{"compound": "clean amorphous InGaZnO4", "system": "C atom (bonded to 3 H and Si; one of 3 alike) of intact adsorbed SiMe3(NMe2), adsorption density 0.86 nm⁻²", "method": "PBEsol ΔSCF on r2SCAN+rVV10 geometries", "remark": "not checked against measurements; one small patch, and a learned potential made the glass", "C 1s BE shift referenced to C attached to 3 H and one Si in TMSDMA vapor [eV]": 0.21}
{"compound": "NCHO + O → NCO + OH reaction with all species adsorbed on Cu(111)", "method": "rev-vdW-DF2", "transition-state C–H bond length for the bond being broken [Å]": 1.28, "dTS(H-O), forming bond [Å]": 1.42, "imaginary frequency of the transition state (magnitude, rigid slab) [1/cm]": 1229, "transition-state net Bader charge of the adsorbate [e]": -1.52, "ΔE_ZPE‡ for the forward reaction [eV]": -0.15}
{"compound": "antipolar Pbca ZrO2 (011) slab in vacuum (12 cation layers)", "system": "indexing cell: 10.1 × 5.3 × 5.1 Å, adsorbates: none", "method": "r2SCAN+rVV10", "remark": "this method missed its lab check", "interlayer relaxation between cation layers 1 and 2 relative to the bulk (numbered from the surface, averaged over both faces) [%]": -10.1, "interlayer relaxation between cation layers 2 and 3 relative to the bulk (numbered from the surface, averaged over both faces) [%]": 3.2, "interlayer relaxation between cation layers 3 and 4 relative to the bulk (numbered from the surface, averaged over both faces) [%]": 0.0, "interlayer relaxation between cation layers 4 and 5 relative to the bulk (numbered from the surface, averaged over both faces) [%]": 0.1, "interlayer relaxation between cation layers 5 and 6 relative to the bulk (numbered from the surface, averaged over both faces) [%]": -0.3, "interlayer relaxation between cation layers 6 and 7 relative to the bulk (numbered from the surface, averaged over both faces) [%]": 0.2}
{"compound": "Cl atom loss from gaseous GaCl2(NC4H8) to form GaCl(NC4H8)", "system": "ligand: pyrrolidino", "method": "ωB97M-V//ωB97X-D3(BJ)", "remark": "not checked against measurements", "D_0 [eV]": 4.37}
{"compound": "4-formula-unit perovskite SrTiO3 cell containing 2 N in place of O and 1 vacant O site", "system": "zero-stress geometry in P1, lowest-energy atomic arrangement found, axes chosen so that apc ≤ bpc ≤ cpc", "method": "DFT-PBEsol", "remark": "the same calculation in r2SCAN+rVV10 missed its lab check; the cell is polar, so this may be a frozen ferroelectric's response; omits the quantum motion that keeps real SrTiO3 non-polar", "a-axis soft-mode frequency [1/cm]": 144, "wavenumber of the soft transverse optical phonon polarised along b [1/cm]": 166, "soft-mode frequency along the c axis [1/cm]": 79, "fractional soft-mode contribution to ε_ion along a": 0.11, "soft-mode dielectric strength normalised to the sum over all polar phonons (E ∥ b)": 0.22, "relative contribution of the soft mode to the lattice dielectric constant along c": 0.32}
{"compound": "hexagonal La2O3(0001) hydroxylated to 10.0 OH groups/nm²", "system": "Hf atom (in Cl3Hf; bonded to 3 Cl, and to 3 O of the surface) of the adsorbed product of the step O-H* + HfCl4 → O-HfCl3* + HCl, adsorption density 0.83 nm⁻²", "method": "PBEsol ΔSCF on r2SCAN+rVV10 geometries", "remark": "its lab check passed, but had no case like this; one of several forms of this termination; the surface is metastable, as it has a lower form; its calibration, in a metal, may not carry over; the product may have lower forms; a little less sure, as it converged slowly; less sure for a transition metal in a compound", "Hf 4f7/2 core-electron binding energy (CEBE) from the adsorbate-free substrate's vacuum level on a scale anchored to one measured line [eV]": 19.86}
{"compound": "Al(CH3)3F(a) → Al(CH3)3(a) + F(a) on the Al-terminated (110) face of Al3Ti", "method": "RPBE//rev-vdW-DF2", "transition-state energy relative to the adsorbed reactant [eV]": 0.95}
{"compound": "4H-SiC", "space_group": "P63mc", "system": "interstitial N next to interstitial N, 4H polytype, charge 0, on the C site with 4 Si at 1.89 Å, atom: N with 1 C at 1.43 Å and 2 Si at 1.65 to 1.70 Å, part of the defect", "method": "PBEsol ΔSCF on r2SCAN geometries", "remark": "such values missed their lab check", "ΔEB(N 1s) relative to N_C (q = +1) [eV]": -2.03}
{"compound": "dissociative electron capture by gaseous InClI to give InCl + I⁻", "method": "CCSD(T)//ωB97X-D3(BJ)", "remark": "not checked against measurements", "0 K thermochemical threshold energy [eV]": -2.21}
{"compound": "C", "space_group": "Fd-3m", "system": "F on C's site, charge -1, spin 1, about C3v symmetry, nucleus: C with 4 C at 1.52 to 1.55 Å, 2.33 Å from the atom with the most spin, mean of 3 alike", "method": "r2SCAN on HSE06 geometries", "remark": "in a test radical the isotropic part was over 25% off the all-electron value", "A_iso(¹³C) [MHz]": 20.1, "dipolar ¹³C hyperfine coupling constant T (A∥ = a_iso + 2T) [MHz]": 2.02}
{"compound": "Si3Ge (P-4m2) doped with indium to 7.5×10²⁰ cm⁻³ (6.25% of the germanium sites)", "system": "atomically ordered alloy, neutral dopants on a regular lattice, r2SCAN cell of the dopant-free crystal, SOC off", "method": "TASK on r2SCAN geometries", "remark": "not checked against measurements", "E_VBM − EF (pristine host, rigid bands, equal hole concentration) [eV]": 0.318, "density of states at EF with the host bands unperturbed and EF shifted to give the same hole concentration [per eV per cm³]": 4e+21}
{"compound": "densified amorphous SiO2", "system": "one H2 molecule, at one cell's bottleneck, in a ring of 10 Si and 10 O atoms, centred 1.84 Å from the nearest atom of the undisturbed glass, closest contact H to O 2.16 Å", "method": "r2SCAN on r2SCAN+rVV10 geometries", "remark": "not checked against measurements; the glass is a bond-switching model", "bottleneck energy of the easiest permeation path through the glass, relative to the permeant in vacuum [eV]": 0.82, "diffusion barrier (highest point on the lowest-barrier path through the glass, relative to the lowest-energy site) [eV]": 0.81}
{"compound": "tetragonal Y5Al3C4", "space_group": "P4/mbm", "system": "relaxed using the r2SCAN functional", "method": "r2SCAN with spin–orbit coupling + Boltzmann transport with a constant mean free path", "remark": "not checked against measurements", "transverse orbital magnetoresistance Δρ/ρ at Bλ = 100 T nm (averaged over three axes) [%]": 2.4, "transverse orbital magnetoresistance Δρ/ρ at Bλ = 1000 T nm (averaged over three axes) [%]": 45, "three-axis-averaged longitudinal orbital magnetoresistance at Bλ = 100 T·nm [%]": 0.41, "three-axis-averaged longitudinal orbital magnetoresistance at Bλ = 1000 T·nm [%]": 6.4}
{"compound": "diamond cubic Si", "space_group": "Fd-3m", "system": "N on Si's site next to interstitial C, charge -1, C1 symmetry, atom: the defect's C, with 4 Si as neighbours", "method": "DFT (r2SCAN)", "single-atom spring constant k_max along the stiffest direction with all other atoms clamped [eV/Å²]": 16.4, "self-force constant along the middle principal axis with the rest of the lattice frozen [eV/Å²]": 14.8, "minimum principal value of the onsite force-constant tensor Φii (all other atoms clamped) [eV/Å²]": 12.6}
{"compound": "dissociative ionization channel e⁻ + CF3CH2CH3 → CF3CH2⁺ + CH3 + 2e⁻ (gas phase, rearranged cation)", "system": "parent molecule: 1,1,1-trifluoropropane", "method": "ωB97M-V//ωB97X-D3(BJ)", "0 K thermochemical threshold energy [eV]": 12.87}
{"compound": "rock-salt MgO", "system": "substitutional phosphorus impurity at the oxygen site, electrically neutral, paramagnetic with 1 unpaired e⁻", "method": "HSE06 (partly with r2SCAN force constants) + T-matrix and Boltzmann transport", "remark": "the same calculation in r2SCAN missed its lab check; leaves out scattering by the defect's spin or reorientation; the change in the bonds probably reaches beyond the atoms calculated", "defect concentration for a 10% reduction in lattice thermal conductivity at room temperature [per cm³]": 1.4e+19, "defect concentration for a 50% reduction in lattice thermal conductivity at room temperature [per cm³]": 2.1e+20}